1. a-InGaZnO4 (cooling rate 3 K/ps), In atom (neighbours O at 2.05, 2.14, 2.15, 2.15 and 2.31 Å; nearest metal Zn at 2.97 Å; 2.11 Å from the defect) with the most spin in its sphere at an O vacancy holding one H (charge 0; as H on metal; the missing O was bonded to 3 In; nearest metals In at 2.1 Å, In at 2.1 Å, In at 2.2 Å, Zn at 2.9 Å and Ga at 3.5 Å): r2SCAN (remark: not checked against measurements; a learned potential made the glass; it may ionize in a larger cell; this method's Ga and In couplings were 30 to 70% too small in two measured radicals; the isotropic part lacks core polarization; this form is never the stable one in HSE06) ¹¹⁵In hyperfine tensor average (Axx + Ayy + Azz)/3 1143 MHz, A_min(¹¹⁵In) (hyperfine principal value of smallest magnitude) 1098 MHz, intermediate-magnitude principal value of the ¹¹⁵In hyperfine tensor 1100 MHz, strongest principal hyperfine coupling to the indium-115 nucleus 1230 MHz
2. amorphous oxide of In and Zn in the atomic ratio 1:2, In atom (neighbours O at 2.07, 2.14, 2.17 and 2.33 Å; nearest metal Zn at 3.01 Å; 2.53 Å from the defect) at an O vacancy (charge +1; the missing O was bonded to 1 In and 3 Zn; nearest metals Zn at 1.9 Å, Zn at 2.5 Å, In at 2.5 Å, Zn at 2.7 Å and Zn at 3.0 Å): r2SCAN (remark: not checked against measurements; a learned potential made the glass; this method's Ga and In couplings were 30 to 70% too small in two measured radicals; the isotropic part lacks core polarization; this form is never the stable one in HSE06) ¹¹⁵In hyperfine tensor average (Axx + Ayy + Azz)/3 1731 MHz, A_min(¹¹⁵In) (hyperfine principal value of smallest magnitude) 1673 MHz, intermediate-magnitude principal value of the ¹¹⁵In hyperfine tensor 1675 MHz, strongest principal hyperfine coupling to the indium-115 nucleus 1845 MHz
3. non-crystalline In–Ga–Zn oxide with [In]:[Ga]:[Zn] = 1:1:2, In atom (neighbours O at 2.07, 2.12, 2.12, 2.18 and 2.18 Å; nearest metal Zn at 2.91 Å; 4.66 Å from the defect) at an O vacancy holding one H (charge 0; as H on metal; the missing O was bonded to 1 Ga and 3 Zn; nearest metals Zn at 1.8 Å, Ga at 1.8 Å, Zn at 2.9 Å, Zn at 3.4 Å and Zn at 3.4 Å): r2SCAN (remark: not checked against measurements; a learned potential made the glass; this method's Ga and In couplings were 30 to 70% too small in two measured radicals; the isotropic part lacks core polarization; this form is never the stable one in HSE06) ¹¹⁵In hyperfine tensor average (Axx + Ayy + Azz)/3 49.8 MHz, A_min(¹¹⁵In) (hyperfine principal value of smallest magnitude) 47.1 MHz, intermediate-magnitude principal value of the ¹¹⁵In hyperfine tensor 47.8 MHz, strongest principal hyperfine coupling to the indium-115 nucleus 54.6 MHz
4. non-crystalline In–Ga–Zn oxide with [In]:[Ga]:[Zn] = 4:1:1, In atom (neighbours O at 2.03, 2.19, 2.24, 2.31 and 2.39 Å; nearest metal Ga at 3.26 Å; 1.79 Å from the defect) at an O vacancy holding one H (charge 0; as H on metal; the missing O was bonded to 3 In and 1 Ga; nearest metals In at 1.8 Å, In at 1.9 Å, In at 2.5 Å, In at 3.3 Å and In at 3.4 Å): LAK on r2SCAN geometries (remark: not checked against measurements; a learned potential made the glass; it may ionize in a larger cell; the isotropic part lacks core polarization; this form is never the stable one in HSE06) ¹¹⁵In hyperfine tensor average (Axx + Ayy + Azz)/3 1517 MHz, A_min(¹¹⁵In) (hyperfine principal value of smallest magnitude) 1465 MHz, intermediate-magnitude principal value of the ¹¹⁵In hyperfine tensor 1470 MHz, strongest principal hyperfine coupling to the indium-115 nucleus 1616 MHz
5. non-crystalline In–Ga–Zn oxide with [In]:[Ga]:[Zn] = 1:2:1, In atom (neighbours O at 2.10, 2.12, 2.15, 2.17, 2.20 and 2.37 Å; nearest metal Zn at 2.89 Å; 5.36 Å from the defect) at an O vacancy holding one H (charge 0; as H on metal; the missing O was bonded to 2 In and 1 Ga; nearest metals Zn at 1.7 Å, Ga at 1.9 Å, In at 2.4 Å, In at 2.5 Å and In at 3.8 Å): HSE06 on r2SCAN geometries (remark: not checked against measurements; a learned potential made the glass; it may ionize in a larger cell; this method's Ga and In couplings were 30 to 70% too small in two measured radicals; the isotropic part lacks core polarization; this form is never the stable one in HSE06) ¹¹⁵In hyperfine tensor average (Axx + Ayy + Azz)/3 167 MHz, A_min(¹¹⁵In) (hyperfine principal value of smallest magnitude) 163 MHz, intermediate-magnitude principal value of the ¹¹⁵In hyperfine tensor 163 MHz, strongest principal hyperfine coupling to the indium-115 nucleus 176 MHz
6. amorphous oxide of In and Ga in the atomic ratio 1:1, In atom (neighbours O at 2.11, 2.12, 2.24, 2.25, 2.25, 2.41 and 2.52 Å; nearest metal Ga at 3.01 Å; 4.79 Å from the defect) at an O vacancy (charge +1; the missing O was bonded to 3 In and 1 Ga; nearest metals In at 2.1 Å, In at 2.2 Å, In at 2.5 Å, Ga at 3.2 Å and Ga at 3.2 Å): r2SCAN (remark: not checked against measurements; a learned potential made the glass; this method's Ga and In couplings were 30 to 70% too small in two measured radicals; the isotropic part lacks core polarization; this form is never the stable one in HSE06) ¹¹⁵In hyperfine tensor average (Axx + Ayy + Azz)/3 152 MHz, A_min(¹¹⁵In) (hyperfine principal value of smallest magnitude) 149 MHz, intermediate-magnitude principal value of the ¹¹⁵In hyperfine tensor 150 MHz, strongest principal hyperfine coupling to the indium-115 nucleus 157 MHz
7. amorphous In-Zn oxide (In:Zn = 1:5), In atom (neighbours O at 2.11, 2.13, 2.19 and 2.19 Å; nearest metal Zn at 3.05 Å; 1.94 Å from the defect) with the most spin in its sphere at an O vacancy (charge +1; the missing O was bonded to 3 In; nearest metals In at 1.9 Å, In at 2.2 Å, In at 2.9 Å, Zn at 3.1 Å and Zn at 3.2 Å): LAK on r2SCAN geometries (remark: not checked against measurements; a learned potential made the glass; it may ionize in a larger cell; the isotropic part lacks core polarization; this form is never the stable one in HSE06) ¹¹⁵In hyperfine tensor average (Axx + Ayy + Azz)/3 1818 MHz, A_min(¹¹⁵In) (hyperfine principal value of smallest magnitude) 1760 MHz, intermediate-magnitude principal value of the ¹¹⁵In hyperfine tensor 1768 MHz, strongest principal hyperfine coupling to the indium-115 nucleus 1928 MHz
8. amorphous oxide of In and Zn in the atomic ratio 1:1, In atom (neighbours O at 2.09, 2.12, 2.19, 2.28 and 2.32 Å; nearest metal Zn at 2.91 Å; 2.0 Å from the defect) at an O vacancy (charge +1; the missing O was bonded to 2 In and 1 Zn; nearest metals In at 1.9 Å, In at 2.0 Å, Zn at 2.1 Å, Zn at 3.4 Å and Zn at 3.4 Å): r2SCAN (remark: not checked against measurements; a learned potential made the glass; it may ionize in a larger cell; this method's Ga and In couplings were 30 to 70% too small in two measured radicals; the isotropic part lacks core polarization; this form is never the stable one in HSE06) ¹¹⁵In hyperfine tensor average (Axx + Ayy + Azz)/3 599 MHz, A_min(¹¹⁵In) (hyperfine principal value of smallest magnitude) 573 MHz, intermediate-magnitude principal value of the ¹¹⁵In hyperfine tensor 577 MHz, strongest principal hyperfine coupling to the indium-115 nucleus 648 MHz
9. amorphous In-Ga-Zn oxide (In:Ga:Zn = 3:1:2), In atom (neighbours O at 2.11, 2.12, 2.13, 2.19, 2.24 and 2.31 Å; nearest metal Ga at 3.01 Å; 2.66 Å from the defect) at interstitial H (charge 0; as H on metal; nearest metals Zn at 1.7 Å, In at 2.6 Å, In at 2.7 Å, Zn at 3.0 Å and Ga at 3.0 Å): r2SCAN (remark: a learned potential made the glass; the structure isn't a minimum in HSE06; this method's Ga and In couplings were 30 to 70% too small in two measured radicals; the isotropic part lacks core polarization; this form is never the stable one in HSE06) ¹¹⁵In hyperfine tensor average (Axx + Ayy + Azz)/3 -50.2 MHz, A_min(¹¹⁵In) (hyperfine principal value of smallest magnitude) -47.9 MHz, intermediate-magnitude principal value of the ¹¹⁵In hyperfine tensor -49.2 MHz, strongest principal hyperfine coupling to the indium-115 nucleus -53.6 MHz
10. non-crystalline In–Ga–Zn oxide with [In]:[Ga]:[Zn] = 2:3:1, In atom (neighbours O at 2.09, 2.12, 2.19 and 2.39 Å; nearest metal Zn at 2.77 Å; 1.88 Å from the defect) with the most spin in its sphere at an O vacancy (charge +1; the missing O was bonded to 2 In, 1 Ga and 1 Zn; nearest metals Zn at 1.6 Å, In at 1.9 Å, In at 2.4 Å, Ga at 2.6 Å and Ga at 3.7 Å): r2SCAN (remark: not checked against measurements; a learned potential made the glass; it may ionize in a larger cell; this method's Ga and In couplings were 30 to 70% too small in two measured radicals; the isotropic part lacks core polarization; this form is never the stable one in HSE06) ¹¹⁵In hyperfine tensor average (Axx + Ayy + Azz)/3 5407 MHz, A_min(¹¹⁵In) (hyperfine principal value of smallest magnitude) 5330 MHz, intermediate-magnitude principal value of the ¹¹⁵In hyperfine tensor 5332 MHz, strongest principal hyperfine coupling to the indium-115 nucleus 5560 MHz
11. amorphous oxide of In and Ga in the atomic ratio 1:2, In atom (neighbours O at 2.07, 2.10, 2.11, 2.20 and 2.30 Å; nearest metal Ga at 3.10 Å; 2.27 Å from the defect) at an O vacancy (charge +1; the missing O was bonded to 1 In and 2 Ga; nearest metals Ga at 1.8 Å, Ga at 2.0 Å, In at 2.3 Å, In at 3.3 Å and Ga at 3.5 Å): LAK on r2SCAN geometries (remark: not checked against measurements; a learned potential made the glass; it may ionize in a larger cell; the isotropic part lacks core polarization; this form is never the stable one in HSE06) ¹¹⁵In hyperfine tensor average (Axx + Ayy + Azz)/3 162 MHz, A_min(¹¹⁵In) (hyperfine principal value of smallest magnitude) 156 MHz, intermediate-magnitude principal value of the ¹¹⁵In hyperfine tensor 156 MHz, strongest principal hyperfine coupling to the indium-115 nucleus 175 MHz
12. non-crystalline In–Ga–Zn oxide with [In]:[Ga]:[Zn] = 10:1:1, In atom (neighbours O at 2.10, 2.10, 2.10 and 2.10 Å; nearest metal Ga at 3.26 Å; 3.96 Å from the defect) at an O vacancy holding one H (charge 0; as H on metal; the missing O was bonded to 3 In; nearest metals In at 2.1 Å, In at 2.1 Å, In at 3.1 Å, In at 3.7 Å and Ga at 3.7 Å): HSE06 on r2SCAN geometries (remark: not checked against measurements; a learned potential made the glass; it may ionize in a larger cell; this method's Ga and In couplings were 30 to 70% too small in two measured radicals; the isotropic part lacks core polarization; this form is never the stable one in HSE06) ¹¹⁵In hyperfine tensor average (Axx + Ayy + Azz)/3 181 MHz, A_min(¹¹⁵In) (hyperfine principal value of smallest magnitude) 180 MHz, intermediate-magnitude principal value of the ¹¹⁵In hyperfine tensor 180 MHz, strongest principal hyperfine coupling to the indium-115 nucleus 184 MHz
13. non-crystalline In–Ga–Zn oxide with [In]:[Ga]:[Zn] = 2:1:2, In atom (neighbours O at 1.97, 2.04, 2.13 and 2.17 Å; nearest metal In at 3.16 Å; 2.5 Å from the defect) at an O vacancy (charge +1; the missing O was bonded to 1 In and 3 Zn; nearest metals Zn at 1.6 Å, Zn at 1.9 Å, In at 2.5 Å, Zn at 3.2 Å and Zn at 3.5 Å): HSE06 on r2SCAN geometries (remark: not checked against measurements; a learned potential made the glass; this method's Ga and In couplings were 30 to 70% too small in two measured radicals; the isotropic part lacks core polarization; this form is never the stable one in HSE06) ¹¹⁵In hyperfine tensor average (Axx + Ayy + Azz)/3 189 MHz, A_min(¹¹⁵In) (hyperfine principal value of smallest magnitude) 173 MHz, intermediate-magnitude principal value of the ¹¹⁵In hyperfine tensor 176 MHz, strongest principal hyperfine coupling to the indium-115 nucleus 218 MHz
14. amorphous In-Ga-Zn oxide (In:Ga:Zn = 2:1:3), In atom (neighbours O at 2.09, 2.20, 2.21, 2.21, 2.25 and 2.27 Å; nearest metal Zn at 3.03 Å; 3.64 Å from the defect) at an O vacancy (charge +1; the missing O was bonded to 2 In and 2 Zn; nearest metals Zn at 2.0 Å, In at 2.0 Å, In at 2.4 Å, Zn at 2.8 Å and In at 3.4 Å): HSE06 on r2SCAN geometries (remark: not checked against measurements; a learned potential made the glass; it may ionize in a larger cell; this method's Ga and In couplings were 30 to 70% too small in two measured radicals; the isotropic part lacks core polarization; this form is never the stable one in HSE06) ¹¹⁵In hyperfine tensor average (Axx + Ayy + Azz)/3 119 MHz, A_min(¹¹⁵In) (hyperfine principal value of smallest magnitude) 118 MHz, intermediate-magnitude principal value of the ¹¹⁵In hyperfine tensor 119 MHz, strongest principal hyperfine coupling to the indium-115 nucleus 120 MHz
15. amorphous In-Ga-Zn oxide (In:Ga:Zn = 2:1:1), metal with the most spin at an O vacancy (charge +1): HSE06 on r2SCAN geometries (remark: not checked against measurements; a learned potential made the glass; this method's Ga and In couplings were 30 to 70% too small in two measured radicals; the isotropic part lacks core polarization; such forms are almost never the stable ones; most sites may ionize in a larger cell) isotropic ¹¹⁵In hyperfine coupling (mean over 17 sites where that is In) 2614 MHz, ¹¹⁵In isotropic hyperfine parameter a_iso (lower end of the range over 17 sites where that metal is In) 1409 MHz, A_iso(¹¹⁵In) (max. of 17 sites where that metal is In) 4307 MHz, scatter (1σ) of the isotropic ¹¹⁵In hyperfine coupling (over 17 sites where that is In) 1020 MHz, isotropic ¹¹⁵In hyperfine coupling (mean over the 10 sites where it's bonded to 4 O) 2962 MHz, isotropic ¹¹⁵In hyperfine coupling (mean over the 7 sites where it's bonded to 5 O) 2116 MHz
16. non-crystalline In–Ga–Zn oxide with [In]:[Ga]:[Zn] = 1:3:2, In atom (neighbours O at 2.10, 2.11, 2.17, 2.17, 2.26 and 2.29 Å; nearest metal Ga at 2.93 Å; 5.03 Å from the defect) at an O vacancy holding one H (charge 0; as H on metal; the missing O was bonded to 1 In, 1 Ga and 1 Zn; nearest metals Zn at 1.8 Å, Ga at 1.8 Å, In at 2.5 Å, Ga at 3.1 Å and Zn at 3.2 Å): LAK on r2SCAN geometries (remark: not checked against measurements; a learned potential made the glass; the isotropic part lacks core polarization; this form is never the stable one in HSE06) ¹¹⁵In hyperfine tensor average (Axx + Ayy + Azz)/3 92.0 MHz, A_min(¹¹⁵In) (hyperfine principal value of smallest magnitude) 89.0 MHz, intermediate-magnitude principal value of the ¹¹⁵In hyperfine tensor 89.0 MHz, strongest principal hyperfine coupling to the indium-115 nucleus 98.0 MHz
17. non-crystalline In–Ga–Zn oxide with [In]:[Ga]:[Zn] = 5:1:3, In atom (neighbours O at 2.00, 2.15, 2.19, 2.20 and 2.26 Å; nearest metal Zn at 2.92 Å; 2.2 Å from the defect) at an O vacancy (charge +1; the missing O was bonded to 3 In and 1 Zn; nearest metals Zn at 1.8 Å, In at 2.2 Å, In at 2.3 Å, In at 2.5 Å and In at 3.6 Å): LAK on r2SCAN geometries (remark: not checked against measurements; a learned potential made the glass; it may ionize in a larger cell; the isotropic part lacks core polarization; this form is never the stable one in HSE06) ¹¹⁵In hyperfine tensor average (Axx + Ayy + Azz)/3 503 MHz, A_min(¹¹⁵In) (hyperfine principal value of smallest magnitude) 464 MHz, intermediate-magnitude principal value of the ¹¹⁵In hyperfine tensor 469 MHz, strongest principal hyperfine coupling to the indium-115 nucleus 575 MHz
18. amorphous In-Zn oxide (In:Zn = 5:1), In atom (neighbours O at 2.13, 2.19, 2.20, 2.23 and 2.32 Å; nearest metal In at 3.06 Å; 1.85 Å from the defect) with the most spin in its sphere at an O vacancy (charge +1; the missing O was bonded to 3 In; nearest metals In at 1.9 Å, In at 2.0 Å, In at 2.1 Å, In at 3.5 Å and In at 3.8 Å): r2SCAN (remark: not checked against measurements; a learned potential made the glass; it may ionize in a larger cell; this method's Ga and In couplings were 30 to 70% too small in two measured radicals; the isotropic part lacks core polarization; this form is never the stable one in HSE06) ¹¹⁵In hyperfine tensor average (Axx + Ayy + Azz)/3 1308 MHz, A_min(¹¹⁵In) (hyperfine principal value of smallest magnitude) 1270 MHz, intermediate-magnitude principal value of the ¹¹⁵In hyperfine tensor 1272 MHz, strongest principal hyperfine coupling to the indium-115 nucleus 1383 MHz
19. amorphous In-Zn oxide (In:Zn = 1:3), In atom (neighbours O at 2.16, 2.18, 2.19, 2.20, 2.24 and 2.45 Å; nearest metal Zn at 2.96 Å; 4.02 Å from the defect) at an O vacancy (charge +1; the missing O was bonded to 1 In and 3 Zn; nearest metals Zn at 1.6 Å, In at 2.1 Å, Zn at 2.1 Å, Zn at 2.5 Å and Zn at 3.1 Å): HSE06 on r2SCAN geometries (remark: not checked against measurements; a learned potential made the glass; it may ionize in a larger cell; this method's Ga and In couplings were 30 to 70% too small in two measured radicals; the isotropic part lacks core polarization; this form is never the stable one in HSE06) ¹¹⁵In hyperfine tensor average (Axx + Ayy + Azz)/3 108 MHz, A_min(¹¹⁵In) (hyperfine principal value of smallest magnitude) 107 MHz, intermediate-magnitude principal value of the ¹¹⁵In hyperfine tensor 108 MHz, strongest principal hyperfine coupling to the indium-115 nucleus 109 MHz
20. amorphous In-Ga-Zn oxide (In:Ga:Zn = 1:1:4), In atom (neighbours O at 2.12, 2.15, 2.17, 2.20 and 2.25 Å; nearest metal Ga at 3.00 Å; 2.13 Å from the defect) at an O vacancy (charge +1; the missing O was bonded to 1 In, 1 Ga and 1 Zn; nearest metals Ga at 1.7 Å, In at 2.1 Å, Zn at 2.4 Å, In at 3.5 Å and In at 3.5 Å): r2SCAN (remark: not checked against measurements; a learned potential made the glass; it may ionize in a larger cell; this method's Ga and In couplings were 30 to 70% too small in two measured radicals; the isotropic part lacks core polarization; this form is never the stable one in HSE06) ¹¹⁵In hyperfine tensor average (Axx + Ayy + Azz)/3 622 MHz, A_min(¹¹⁵In) (hyperfine principal value of smallest magnitude) 602 MHz, intermediate-magnitude principal value of the ¹¹⁵In hyperfine tensor 602 MHz, strongest principal hyperfine coupling to the indium-115 nucleus 662 MHz
21. non-crystalline In–Ga–Zn oxide with [In]:[Ga]:[Zn] = 3:1:1, In atom (neighbours O at 2.09, 2.14, 2.16, 2.19 and 2.25 Å; nearest metal In at 3.24 Å; 4.52 Å from the defect) at an O vacancy (charge +1; the missing O was bonded to 1 In and 3 Zn; nearest metals In at 2.1 Å, Zn at 2.2 Å, Zn at 2.5 Å, Zn at 2.7 Å and Zn at 3.3 Å): r2SCAN (remark: not checked against measurements; a learned potential made the glass; it may ionize in a larger cell; this method's Ga and In couplings were 30 to 70% too small in two measured radicals; the isotropic part lacks core polarization; this form is never the stable one in HSE06) ¹¹⁵In hyperfine tensor average (Axx + Ayy + Azz)/3 179 MHz, A_min(¹¹⁵In) (hyperfine principal value of smallest magnitude) 178 MHz, intermediate-magnitude principal value of the ¹¹⁵In hyperfine tensor 179 MHz, strongest principal hyperfine coupling to the indium-115 nucleus 182 MHz
22. non-crystalline In–Ga–Zn oxide with [In]:[Ga]:[Zn] = 1:4:1, In atom (neighbours O at 2.06, 2.14, 2.24, 2.24 and 2.63 Å; nearest metal Ga at 3.01 Å; 1.98 Å from the defect) with the most spin in its sphere at an O vacancy (charge +1; the missing O was bonded to 1 In, 1 Ga and 1 Zn; nearest metals Ga at 1.7 Å, In at 2.0 Å, Zn at 2.5 Å, Ga at 3.2 Å and Ga at 3.5 Å): LAK on r2SCAN geometries (remark: not checked against measurements; a learned potential made the glass; the isotropic part lacks core polarization; this form is never the stable one in HSE06) ¹¹⁵In hyperfine tensor average (Axx + Ayy + Azz)/3 1812 MHz, A_min(¹¹⁵In) (hyperfine principal value of smallest magnitude) 1735 MHz, intermediate-magnitude principal value of the ¹¹⁵In hyperfine tensor 1737 MHz, strongest principal hyperfine coupling to the indium-115 nucleus 1965 MHz
23. amorphous oxide of In and Zn in the atomic ratio 2:1, In atom (neighbours O at 2.04, 2.12, 2.18, 2.25, 2.26 and 2.60 Å; nearest metal In at 3.14 Å; 5.74 Å from the defect) at an O vacancy (charge +1; the missing O was bonded to 1 In and 3 Zn; nearest metals Zn at 1.9 Å, Zn at 2.4 Å, In at 2.4 Å, Zn at 2.5 Å and In at 3.3 Å): HSE06 on r2SCAN geometries (remark: not checked against measurements; a learned potential made the glass; this method's Ga and In couplings were 30 to 70% too small in two measured radicals; the isotropic part lacks core polarization; this form is never the stable one in HSE06) ¹¹⁵In hyperfine tensor average (Axx + Ayy + Azz)/3 52.9 MHz, A_min(¹¹⁵In) (hyperfine principal value of smallest magnitude) 50.8 MHz, intermediate-magnitude principal value of the ¹¹⁵In hyperfine tensor 51.0 MHz, strongest principal hyperfine coupling to the indium-115 nucleus 57.0 MHz